Simulation summary

GeSi$_{2}$C$_{2}$Sn [Imm2, orthorhombic] (-0.75% isotropic strain within the (010) plane) was studied in DFT (LDA), where its density of states within about 0.2 eV of the Fermi level equals 0.240 states/eV per atom, its energy relative to the unstrained cell equals 1.364 meV/atom and its mean in-plane stress, positive in tension equals -2.137 GPa.
Within DFT-r2SCAN, B82 InNi$_{2}$ (remark: doubtful: it includes the strain energy of another functional's geometry) is found to have a formation energy of -0.02 eV per atom.
Within SevenNet-0 (machine-learned potential), Pb$_{2}$LiRbCl$_{6}$ [P4/mmm, tetragonal] (P = 3 GPa) is found to have a volume of 32.3 Å³ per atom.
TiZrBa$_{2}$O$_{6}$ [P4/mmm, tetragonal] (P = 5 GPa) was studied in DFT-PBE, where its change in volume equals -3.002 %.
Hg$_{4}$S$_{2}$SeTe [P3m1, trigonal] (lattice parameters set to Cd$_{4}$S$_{2}$SeTe values) was studied in DFT-PBE, where its mean distance to the nearest neighbour equals 2.634 Å and its mean distance from the Hg site to its 4 nearest neighbours equals 2.678 Å.
indium pyrosilicate [C2/m, monoclinic] was studied in DFT-PBE (remark: doubtful), where its hole mass (harmonic mean over directions) equals 2.119 m_e.
LaLuAl2O6 [I-42m] (+1% biaxial strain in the (001) plane) was studied in PBE+D4, where its mean electron effective mass equals 0.67 electron masses.
LaPb3 [Pm-3m] (on the lattice of LaIn3) was studied in DFT-PBE, where its mean distance to the nearest neighbour equals 3.394 Å and its mean distance from the Pb site to its 12 nearest neighbours equals 3.394 Å.